Task: estimate the r2SCAN result for Mg2O8Ti3 (P63mc).
Answer: electronic contribution to the dielectric constant from r2SCAN 4.59

Task: estimate the r2SCAN result for CdLu2Se4 (Pnma).
Answer: electronic contribution to the dielectric constant from r2SCAN 6.53

Task: estimate the r2SCAN result for spinel CdSc2Se4.
Answer: electronic contribution to the dielectric constant from r2SCAN 7.61

Task: estimate the r2SCAN result for O6PbPtTe (P-31c).
Answer: electronic contribution to the dielectric constant from r2SCAN 5.20

Q: What does r2SCAN give for MgWN2 (P63/mmc)?
A: The electronic contribution to the dielectric constant from r2SCAN is 9.91.

Task: estimate the r2SCAN result for ilmenite-type MgO3Sn (R-3).
Answer: electronic contribution to the dielectric constant from r2SCAN 3.57

Task: estimate the r2SCAN result for AsBe2N3 (Cmc21).
Answer: electronic contribution to the dielectric constant from r2SCAN 4.90

Q: What does r2SCAN give for Tl2Ga2Se3S (C2/c)?
A: The electronic contribution to the dielectric constant from r2SCAN is 6.82.

Q: What does r2SCAN give for pyrochlore Lu2Ge2O7 (Fd-3m)?
A: The electronic contribution to the dielectric constant from r2SCAN is 4.10.

Q: What does r2SCAN give for BeTe4Zn3 (Pmn21)?
A: The electronic contribution to the dielectric constant from r2SCAN is 7.47.

Task: estimate the r2SCAN result for InSiAsO6 (P312).
Answer: electronic contribution to the dielectric constant from r2SCAN 3.68

Task: estimate the r2SCAN result for PbO (P213).
Answer: electronic contribution to the dielectric constant from r2SCAN 6.11

Measurements on ZnTe (sphalerite, F-43m) find an electronic permittivity of 7.28.
Task: estimate the r2SCAN result for ZnTe (P63mc).
Answer: electronic contribution to the dielectric constant from r2SCAN 7.74

Task: estimate the r2SCAN result for zircon-type LuVO4 (I41/amd).
Answer: electronic contribution to the dielectric constant from r2SCAN 4.14

When Ag3AsS3 (R3c) is measured, the electronic permittivity is 6.3 (proustite, along c, 295 K).
Task: estimate the r2SCAN result for Ag3AsS3 (R3c).
Answer: electronic contribution to the dielectric constant from r2SCAN 7.96

Task: estimate the r2SCAN result for CaLi3N4SiY (C2/m).
Answer: electronic contribution to the dielectric constant from r2SCAN 5.25

Q: What does r2SCAN give for Cu2O3Si (Cmc21)?
A: The electronic contribution to the dielectric constant from r2SCAN is 3.82.

Q: What does r2SCAN give for B2F6Te (C2)?
A: The electronic contribution to the dielectric constant from r2SCAN is 4.39.

Q: What does r2SCAN give for Cd3HgIn8Se16 (P-42m)?
A: The electronic contribution to the dielectric constant from r2SCAN is 6.91.

Q: What does r2SCAN give for CuIn2PSe2 (I-4m2)?
A: The electronic contribution to the dielectric constant from r2SCAN is 11.96.

Q: What does r2SCAN give for AlCu2GaO4 (R-3m)?
A: The electronic contribution to the dielectric constant from r2SCAN is 5.36.

Task: estimate the r2SCAN result for Pb2RaSe2Te (P-3m1).
Answer: electronic contribution to the dielectric constant from r2SCAN 11.39

Task: estimate the r2SCAN result for AsGaIr2Ta2 (I-42d).
Answer: electronic contribution to the dielectric constant from r2SCAN 17.36

Q: What does r2SCAN give for As6HgSi3Zn2 (Fdd2)?
A: The electronic contribution to the dielectric constant from r2SCAN is 12.26.

Q: What does r2SCAN give for O4Sr5Te (Cmmm)?
A: The electronic contribution to the dielectric constant from r2SCAN is 3.95.

Task: estimate the r2SCAN result for HfLi2O3 (C2/c).
Answer: electronic contribution to the dielectric constant from r2SCAN 3.72

Task: estimate the r2SCAN result for NaAgP6O16 (P1).
Answer: electronic contribution to the dielectric constant from r2SCAN 2.58

Task: estimate the r2SCAN result for Ge3Te6Y2 (C2/m).
Answer: electronic contribution to the dielectric constant from r2SCAN 14.11

Q: What does r2SCAN give for K2Se4ZnZr (Cm)?
A: The electronic contribution to the dielectric constant from r2SCAN is 6.26.

Q: What does r2SCAN give for BBa3O3Sb (P63/mmc)?
A: The electronic contribution to the dielectric constant from r2SCAN is 5.04.

Q: What does r2SCAN give for HgNa2O4Si (Pc)?
A: The electronic contribution to the dielectric constant from r2SCAN is 3.18.

Task: estimate the r2SCAN result for ordered Hf0.5Ti0.5O2 (I41/amd).
Answer: electronic contribution to the dielectric constant from r2SCAN 4.62